Computed values

compound & system & method & remark & relaxation volume ΔV_rel of the 0 charge state [Å3] \\
\hline
monoclinic gallium sesquioxide & substitutional technetium impurity at the gallium site, in its lowest form at each charge & HSE & not checked against measurements & 4.6 \\